Relaxed structures from a DFT study of As on Al's site at the As core of the 30° Shockley partial in AlAs (F-43m)

They can include metastable forms and reference structures, such as a clean host or a free molecule. Learned potentials proposed many of the starting structures, and made any amorphous part.

The defect in the dipole's cell (Al287As289, charge -1, net moment 1 μB), relaxed in r2SCAN:
576
Lattice="21.4726 -19.6914 0.9582 20.3661 19.6914 -0.876 0 0 16.0645" pbc="T T T"
As 12.51 9.401 -0.39
Al 14.846 10.22 -0.262
Al 28.772 10.242 -0.298
As 17.218 6.138 -0.221
As 24.192 6.133 -0.177
Al 26.503 6.95 -0.227
Al 19.544 6.95 -0.181
As 19.515 9.408 -0.188
As 26.468 9.404 -0.223
Al 21.836 10.224 -0.177
As 14.873 12.685 -0.23
Al 24.149 13.503 -0.155
As 21.834 12.682 -0.133
Al 17.206 13.505 -0.149
As 17.266 15.965 -0.055
As 24.165 15.959 -0.065
Al 19.598 16.804 -0.024
Al 12.97 -2.929 0.219
Al 26.91 -2.864 0.211
As 31.692 -3.602 0.364
Al 10.741 -6.298 0.49
Al 31.671 -6.087 0.465
As 10.751 -3.89 0.529
As 8.399 -7.011 0.621
Al 6.1 -2.889 0.765
Al 34.045 -2.822 0.828
As 6.096 -0.425 0.984
Al 3.869 0.443 1.016
As 41.251 -0.424 1.087
Al 38.959 0.411 1.142
As 34.209 -0.377 1.231
As 4.219 2.889 1.224
Al 6.59 3.672 1.294
As 6.651 6.138 1.375
Al 34.544 3.751 1.483
As 34.586 6.201 1.522
Al 9.004 6.908 1.525
As 11.417 2.801 1.645
As 32.236 3.023 1.638
Al 11.345 10.255 1.595
As 13.7 6.123 1.689
Al 29.957 7.011 1.665
As 29.941 9.454 1.69
Al 13.747 3.661 1.761
Al 27.727 3.683 1.827
As 20.709 6.13 1.834
As 27.666 6.143 1.774
Al 16.034 6.945 1.775
Al 23.027 6.946 1.83
As 16.019 9.406 1.758
As 22.992 9.401 1.827
Al 18.348 10.224 1.818
Al 25.307 10.216 1.794
As 25.293 12.667 1.836
As 30.083 -0.431 1.914
As 18.461 2.859 1.868
As 25.425 2.857 1.887
Al 20.779 3.673 1.887
As 18.361 12.684 1.861
Al 20.684 13.507 1.885
As 16.272 -0.418 1.998
As 23.262 -0.423 2.021
Al 11.679 0.374 1.979
Al 18.587 0.403 1.994
Al 25.567 0.401 1.993
As 20.727 15.966 1.978
Al 23.045 16.804 1.966
As 9.49 -0.668 2.054
As 18.749 -16.816 2.217
Al 21.064 -15.985 2.18
Al 21.142 -6.15 2.237
As 21.084 -3.693 2.16
Al 16.43 -2.873 2.167
Al 23.4 -2.878 2.166
As 21.14 -13.524 2.251
Al 16.527 -12.687 2.312
Al 23.464 -12.706 2.259
As 16.532 -10.232 2.333
As 23.491 -10.245 2.278
Al 18.846 -9.42 2.282
Al 25.82 -9.433 2.321
As 18.826 -6.963 2.256
As 25.813 -6.972 2.286
Al 14.178 -6.158 2.328
As 14.131 -3.693 2.252
As 28.1 -3.694 2.26
Al 30.422 -2.833 2.3
Al 32.212 0.67 2.304
As 30.498 -10.297 2.449
Al 28.143 -6.153 2.355
Al 11.901 -9.461 2.471
As 11.89 -7.021 2.503
As 32.839 -6.954 2.504
Al 9.557 -3.065 2.51
Al 7.235 -6.213 2.647
Al 35.182 -6.163 2.725
As 7.234 -3.772 2.723
As 35.236 -3.702 2.818
Al 37.589 -2.888 2.92
Al 7.421 0.394 2.91
As 2.784 -0.423 3.02
As 37.808 -0.433 3.131
Al 0.51 0.421 3.059
Al 35.51 0.373 3.225
As 7.795 2.823 3.299
As 35.659 2.856 3.453
Al 10.174 3.584 3.595
As 10.177 6.071 3.57
Al 33.434 7.002 3.551
As 12.512 9.411 3.627
Al 31.145 3.827 3.679
As 31.104 6.26 3.671
Al 12.507 6.933 3.675
Al 28.781 10.246 3.716
As 14.95 2.854 3.799
As 28.891 2.859 3.824
As 17.215 6.133 3.797
As 24.194 6.134 3.836
Al 19.541 6.948 3.836
Al 26.505 6.958 3.786
As 19.516 9.407 3.828
As 26.473 9.413 3.792
Al 14.847 10.23 3.756
Al 21.838 10.226 3.84
As 14.867 12.696 3.788
As 21.951 2.856 3.904
Al 17.276 3.675 3.857
Al 24.259 3.676 3.886
As 21.843 12.686 3.882
Al 17.201 13.509 3.872
Al 24.161 13.509 3.861
As 24.202 15.97 3.943
As 12.808 -0.441 4.046
As 19.777 -0.419 4.006
As 26.696 -0.425 4.032
Al 15.108 0.401 4.002
Al 22.083 0.4 4.006
Al 28.998 0.381 3.958
As 17.253 15.969 3.972
Al 19.584 16.803 4
As 22.207 -16.808 4.184
Al 17.594 -15.993 4.239
Al 24.541 -15.98 4.196
As 17.6 -3.691 4.18
As 24.579 -3.7 4.197
Al 19.907 -2.873 4.152
Al 26.901 -2.872 4.235
As 17.666 -13.527 4.306
As 24.623 -13.519 4.27
Al 19.982 -12.706 4.267
Al 26.962 -12.715 4.333
As 20.002 -10.244 4.288
As 26.996 -10.247 4.341
Al 22.323 -9.428 4.283
As 15.35 -6.964 4.329
As 22.309 -6.969 4.254
Al 24.634 -6.157 4.279
Al 17.658 -6.148 4.262
Al 12.958 -2.893 4.265
Al 15.373 -9.419 4.35
Al 29.335 -9.437 4.436
As 29.347 -6.957 4.386
As 31.705 -3.593 4.376
As 13.07 -10.249 4.458
Al 10.712 -6.192 4.512
Al 31.675 -6.084 4.479
As 10.684 -3.74 4.548
As 8.4 -6.999 4.636
Al 6.156 -2.897 4.774
Al 34.082 -2.853 4.831
As 6.314 -0.433 4.933
Al 32.28 0.67 4.893
Al 4.02 0.418 4.995
As 41.195 -0.424 5.129
Al 38.904 0.413 5.185
As 4.246 2.877 5.232
As 34.415 -0.445 5.268
Al 6.605 3.669 5.302
As 6.658 6.138 5.384
Al 34.565 3.758 5.485
As 34.593 6.206 5.542
Al 9.003 6.927 5.549
Al 11.346 10.263 5.612
As 11.412 2.801 5.658
As 32.278 3.001 5.66
As 13.702 6.125 5.707
Al 29.952 7.023 5.696
As 29.939 9.463 5.714
Al 13.743 3.659 5.776
Al 27.719 3.688 5.815
As 20.715 6.134 5.849
As 27.662 6.149 5.787
Al 16.034 6.947 5.791
Al 23.032 6.95 5.845
As 16.022 9.409 5.772
As 22.997 9.406 5.843
Al 18.352 10.226 5.833
Al 25.313 10.222 5.811
As 18.469 2.862 5.88
As 25.418 2.859 5.898
Al 20.785 3.677 5.902
As 18.368 12.686 5.873
As 25.302 12.675 5.855
Al 20.692 13.51 5.899
As 16.327 -0.419 6
As 23.239 -0.426 6.032
As 30.276 -0.366 5.958
Al 18.622 0.407 6.001
Al 25.535 0.401 6.016
As 20.744 15.97 5.985
Al 23.066 16.809 5.972
Al 11.637 0.369 6.072
As 18.736 -16.815 6.235
Al 21.055 -15.984 6.2
As 21.078 -3.693 6.174
Al 16.433 -2.874 6.18
Al 23.393 -2.879 6.182
As 21.137 -13.523 6.269
Al 16.531 -12.682 6.328
Al 23.462 -12.701 6.278
As 23.493 -10.239 6.295
Al 18.845 -9.418 6.3
Al 25.824 -9.427 6.338
As 18.822 -6.962 6.273
As 25.822 -6.964 6.302
Al 14.184 -6.162 6.344
Al 21.138 -6.15 6.254
As 14.139 -3.709 6.264
As 28.125 -3.674 6.272
Al 30.452 -2.797 6.313
As 16.532 -10.226 6.352
Al 28.154 -6.14 6.37
As 30.498 -10.284 6.47
Al 11.898 -9.45 6.474
As 11.888 -7.01 6.487
As 32.837 -6.948 6.522
Al 9.553 -2.969 6.619
Al 7.245 -6.198 6.668
Al 35.179 -6.16 6.752
As 7.247 -3.758 6.759
As 35.223 -3.698 6.86
Al 37.574 -2.879 6.948
As 9.596 -0.581 6.942
As 2.845 -0.416 6.983
Al 0.556 0.419 7.04
Al 7.424 0.408 7.001
As 37.756 -0.421 7.191
Al 35.459 0.435 7.313
As 7.784 2.848 7.321
As 35.659 2.894 7.481
Al 10.171 3.59 7.602
As 10.178 6.077 7.588
Al 33.428 7.011 7.568
As 12.515 9.417 7.643
Al 31.122 3.766 7.671
As 31.113 6.216 7.678
Al 12.508 6.94 7.689
Al 28.776 10.255 7.735
As 14.972 2.858 7.808
As 28.856 2.886 7.83
As 17.224 6.142 7.811
Al 26.506 6.956 7.805
As 19.521 9.413 7.844
As 26.473 9.411 7.809
Al 14.851 10.229 7.77
As 14.877 12.693 7.802
Al 29.029 0.435 7.909
As 21.959 2.859 7.92
Al 17.29 3.685 7.869
Al 24.267 3.68 7.904
As 24.195 6.137 7.854
Al 19.548 6.955 7.851
Al 21.842 10.231 7.856
As 21.845 12.689 7.899
Al 17.21 13.51 7.884
Al 24.162 13.513 7.877
As 12.943 -0.446 8.038
As 19.795 -0.417 8.023
As 26.729 -0.414 8.018
Al 15.202 0.405 8.008
Al 22.092 0.403 8.028
As 17.272 15.969 7.978
As 24.194 15.971 7.962
Al 19.606 16.805 8.01
As 22.218 -16.809 8.192
Al 24.554 -15.986 8.203
As 17.598 -3.691 8.199
As 24.586 -3.692 8.208
Al 19.907 -2.872 8.169
Al 26.91 -2.864 8.242
Al 17.602 -15.985 8.263
As 17.669 -13.521 8.324
As 24.628 -13.524 8.281
Al 19.984 -12.702 8.286
Al 26.967 -12.721 8.345
As 20.005 -10.241 8.304
Al 22.326 -9.424 8.3
As 22.313 -6.964 8.269
Al 24.637 -6.15 8.293
Al 17.654 -6.147 8.28
Al 12.983 -2.899 8.28
As 26.997 -10.252 8.357
Al 15.365 -9.418 8.37
As 15.342 -6.963 8.353
As 29.343 -6.958 8.406
As 31.691 -3.601 8.397
As 13.052 -10.227 8.481
Al 29.333 -9.436 8.457
Al 10.742 -6.244 8.527
Al 31.671 -6.086 8.498
As 10.741 -3.832 8.554
As 8.409 -6.997 8.653
Al 6.138 -2.874 8.792
Al 34.044 -2.821 8.861
As 6.22 -0.411 8.974
Al 3.961 0.427 9.026
As 41.262 -0.423 9.128
Al 38.968 0.411 9.179
As 34.206 -0.377 9.265
As 4.237 2.883 9.252
Al 6.601 3.674 9.319
As 6.656 6.141 9.407
Al 34.543 3.752 9.516
As 34.586 6.201 9.555
Al 9.005 6.919 9.57
Al 11.347 10.261 9.63
As 11.447 2.819 9.655
As 32.236 3.024 9.671
As 13.714 6.14 9.718
Al 29.959 7.021 9.699
As 29.943 9.467 9.724
Al 13.768 3.678 9.778
As 27.669 6.15 9.807
Al 16.044 6.957 9.804
As 16.027 9.417 9.79
Al 18.355 10.232 9.85
Al 25.317 10.231 9.826
As 30.08 -0.43 9.946
As 18.48 2.868 9.893
As 25.427 2.861 9.918
Al 20.793 3.685 9.916
Al 27.729 3.688 9.859
As 20.719 6.141 9.865
Al 23.036 6.956 9.862
As 23.002 9.412 9.86
As 18.369 12.692 9.893
As 25.308 12.684 9.869
Al 20.694 13.514 9.916
As 16.379 -0.418 10.021
As 23.265 -0.42 10.048
Al 11.749 0.389 9.999
Al 18.659 0.414 10.022
Al 25.569 0.404 10.023
As 20.745 15.973 10.008
Al 23.069 16.81 9.993
As 9.564 -0.572 10.092
As 18.752 -16.816 10.249
Al 21.069 -15.987 10.214
As 21.085 -3.69 10.188
Al 16.442 -2.871 10.205
Al 23.402 -2.874 10.197
As 21.142 -13.525 10.284
Al 16.527 -12.686 10.345
Al 23.466 -12.707 10.292
As 23.492 -10.245 10.311
Al 18.846 -9.419 10.314
As 18.827 -6.962 10.286
As 25.813 -6.971 10.318
Al 21.142 -6.147 10.268
As 14.14 -3.695 10.298
As 28.099 -3.693 10.292
Al 30.421 -2.833 10.333
Al 32.209 0.671 10.337
As 16.533 -10.231 10.365
Al 25.82 -9.433 10.353
Al 14.18 -6.15 10.37
Al 28.142 -6.152 10.389
As 30.499 -10.289 10.49
Al 11.893 -9.42 10.513
As 32.84 -6.95 10.538
Al 9.569 -2.937 10.539
As 11.876 -6.969 10.556
Al 7.251 -6.184 10.677
Al 35.183 -6.161 10.758
As 7.265 -3.743 10.758
As 35.238 -3.7 10.85
Al 7.527 0.398 10.949
Al 37.592 -2.887 10.951
As 2.851 -0.417 11.04
Al 0.558 0.417 11.085
As 37.808 -0.432 11.162
Al 35.51 0.372 11.256
As 7.798 2.837 11.333
As 35.661 2.855 11.484
Al 10.177 3.562 11.591
As 10.189 6.056 11.613
Al 33.433 7.007 11.58
Al 31.145 3.83 11.711
As 31.105 6.263 11.702
Al 12.514 6.932 11.704
As 12.515 9.41 11.661
Al 28.79 10.27 11.749
As 14.991 2.876 11.815
As 17.229 6.149 11.827
Al 26.511 6.97 11.819
As 26.482 9.427 11.824
Al 14.848 10.231 11.787
As 14.869 12.697 11.82
As 21.958 2.862 11.936
As 28.891 2.861 11.856
Al 17.309 3.696 11.883
Al 24.265 3.683 11.918
As 24.201 6.142 11.869
Al 19.552 6.96 11.867
As 19.523 9.417 11.86
Al 21.845 10.234 11.872
As 21.85 12.693 11.914
Al 17.203 13.51 11.902
Al 24.168 13.517 11.893
As 13.001 -0.403 11.995
Al 15.257 0.438 12.006
Al 22.105 0.406 12.045
Al 28.996 0.383 11.991
As 17.258 15.97 12.002
As 24.211 15.977 11.979
Al 19.591 16.804 12.027
As 19.808 -0.414 12.05
As 26.693 -0.422 12.066
As 22.218 -16.81 12.214
Al 24.553 -15.987 12.223
As 17.614 -3.693 12.214
As 24.579 -3.697 12.229
Al 19.919 -2.87 12.186
Al 17.596 -15.994 12.271
As 17.668 -13.528 12.337
As 24.627 -13.524 12.301
Al 19.983 -12.706 12.298
As 20.003 -10.244 12.32
Al 22.323 -9.427 12.314
As 22.309 -6.967 12.286
Al 24.634 -6.155 12.311
Al 17.665 -6.149 12.295
Al 12.973 -2.856 12.298
Al 26.9 -2.87 12.267
Al 26.964 -12.714 12.362
As 26.997 -10.246 12.373
Al 15.376 -9.42 12.383
As 15.356 -6.966 12.362
As 29.347 -6.955 12.421
As 31.705 -3.593 12.409
As 13.07 -10.241 12.483
Al 29.334 -9.434 12.474
Al 31.675 -6.083 12.512
Al 10.705 -6.093 12.568
As 10.657 -3.605 12.634
As 8.412 -6.969 12.671
Al 6.168 -2.89 12.804
Al 34.082 -2.853 12.863
Al 32.278 0.67 12.925
As 6.386 -0.431 12.98
Al 4.072 0.412 13.038
As 41.209 -0.422 13.144
Al 38.914 0.412 13.209
As 34.413 -0.445 13.298
As 4.252 2.875 13.265
Al 6.604 3.678 13.331
As 6.659 6.143 13.417
Al 34.566 3.756 13.514
As 34.594 6.204 13.567
Al 9.006 6.917 13.583
Al 11.346 10.258 13.645
As 11.453 2.762 13.698
As 32.278 3.001 13.69
As 13.698 6.108 13.736
Al 29.953 7.025 13.727
As 29.941 9.467 13.743
Al 13.794 3.64 13.804
Al 27.719 3.69 13.848
As 27.663 6.151 13.819
Al 16.034 6.941 13.82
As 16.019 9.404 13.804
Al 25.313 10.224 13.843
As 18.477 2.866 13.914
As 25.418 2.861 13.931
Al 20.792 3.681 13.936
As 20.717 6.137 13.882
Al 23.034 6.952 13.877
As 22.998 9.408 13.876
Al 18.35 10.224 13.865
As 18.365 12.684 13.905
As 25.299 12.677 13.89
Al 20.689 13.509 13.929
As 16.365 -0.42 14.038
As 30.274 -0.365 13.99
As 11.517 0.238 13.957
Al 18.653 0.413 14.045
As 20.739 15.969 14.017
Al 23.06 16.809 14.003
As 23.241 -0.424 14.078
Al 25.536 0.403 14.055
Al 21.06 -15.986 14.229
As 21.082 -3.693 14.21
Al 16.451 -2.877 14.212
Al 23.397 -2.877 14.217
As 18.74 -16.816 14.265
As 21.138 -13.524 14.299
Al 23.463 -12.701 14.306
As 23.493 -10.24 14.326
Al 18.848 -9.419 14.332
As 18.826 -6.962 14.307
As 25.822 -6.963 14.334
Al 21.141 -6.149 14.287
As 14.152 -3.706 14.285
As 28.124 -3.672 14.305
Al 30.451 -2.797 14.345
Al 16.533 -12.684 14.359
As 16.535 -10.229 14.384
Al 25.823 -9.427 14.37
Al 14.191 -6.164 14.374
Al 28.153 -6.137 14.403
As 30.499 -10.292 14.503
Al 11.899 -9.445 14.495
As 11.89 -7.001 14.504
As 32.837 -6.952 14.555
Al 7.242 -6.197 14.702
Al 35.178 -6.161 14.784
As 7.228 -3.756 14.803
Al 9.51 -2.906 14.774
As 35.224 -3.699 14.891
Al 37.575 -2.88 14.977
As 2.84 -0.415 15.003
Al 0.551 0.419 15.063
Al 7.343 0.388 15.13
As 37.758 -0.421 15.214
Al 35.46 0.435 15.341
As 7.755 2.833 15.354
As 35.659 2.894 15.511
As 9.508 -0.56 15.629
As 10.178 6.031 15.609
Al 33.43 7.002 15.593
Al 10.151 3.526 15.651
Al 31.122 3.763 15.702
As 31.113 6.214 15.707
Al 12.501 6.919 15.72
Al 29.03 0.434 15.943
As 14.97 2.86 15.852
As 28.856 2.884 15.862
Al 17.294 3.683 15.904
Al 24.264 3.677 15.938
As 12.873 -0.428 16.022
Al 15.177 0.415 15.992
As 21.954 2.857 15.957
As 19.781 -0.418 16.081
As 26.73 -0.414 16.054
Al 22.084 0.401 16.074
As 22.216 -16.81 16.224
Al 24.55 -15.984 16.232
As 17.602 -3.692 16.235
As 24.587 -3.693 16.243
Al 19.91 -2.874 16.205
Al 17.602 -15.986 16.293
As 24.626 -13.523 16.311
Al 19.984 -12.703 16.316
As 20.006 -10.242 16.336
Al 22.326 -9.425 16.331
As 22.314 -6.966 16.302
Al 24.638 -6.151 16.326
Al 17.658 -6.149 16.313
As 17.669 -13.522 16.356
Al 26.964 -12.72 16.377
As 26.996 -10.252 16.389
Al 15.368 -9.422 16.4
As 15.347 -6.966 16.382
As 29.343 -6.959 16.436
As 13.056 -10.237 16.497
Al 29.332 -9.437 16.486
